Simulation summary

| compound | symmetry | method | calculated energy gap including spin-orbit interaction [eV] | observed |
|---|---|---|---|---|
| hexagonal HfRh3Ge2 | P63/mmc | r²SCAN | 0.00 | - |
| Au4GaAl | P21/c | r²SCAN | 0.00 | - |
| monoclinic NiSbTe | P21/c | r²SCAN | 0.00 | - |
| triclinic Pd12Te | P-1 | r²SCAN | 0.00 | - |
| orthorhombic Tl3WO7 | Cmcm | HSE | 0.00 | - |
| orthorhombic LaIrSi2 | Cmcm | r²SCAN | 0.00 | band gap = 0 eV (oC16 (CeNiSi2 type), a metal, no gap) |
| monoclinic Y4SnTe2Se | P2/m | HSE | 0.00 | - |
| cubic PdPtCu4 | F-43m | r²SCAN | 0.00 | - |
| orthorhombic Sr2Pt3Al9 | Cmcm | r²SCAN | 0.00 | - |
| trigonal Y2Au6Ga | P-3m1 | r²SCAN | 0.00 | - |
| tetragonal Hf5Co4Pt | P4/mmm | r²SCAN | 0.00 | - |
| ScPtCuZn | F-43m | r²SCAN | 0.00 | - |